| Compound | System | Method | Remark | Effective coordination number (ECoN) of cation layer 7 from the higher-vacuum-level surface | Effective coordination number (ECoN) of cation layer 8 from the higher-vacuum-level surface |
|---|---|---|---|---|---|
| unsupported (100) nanosheet comprising 8 cationic layers of t-Hf0.5Zr0.5O2 (P42/nmc) | indexed on a 3.6 × 3.6 × 5.2 Å cell, Hf and Zr in alternate planes, with 3 HF taken up on each face per 37 Å² cell | r2SCAN+rVV10 | not checked against measurements; it may have no barrier to the lower form; sensitive to the arrangement of H; only metastable | 6.8 | 6.3 |